Calculated properties

formula  system  theory  remark  classical barrier to hole trapping by the defect in charge state +1, from configuration-coordinate curves [eV]  hole capture barrier from Marcus theory (initial charge state +1) [eV]
baddeleyite-type HfO₂  ruthenium atom occupying a hafnium lattice site (Ru_Hf), overall spin moment 2 μB when the defect charge is +2, 3 μB when it is +1  DD-r²SCAN  a lower electronic state was found; the host also self-traps holes; from an extrapolated curve; such barriers missed their lab check, and real ones can be far lower  0.07  0.08